Computed values

Sc4O4SeS [P2/m] was studied in r²SCAN+rVV10, where its V/N equals 13.8 Å³ per atom.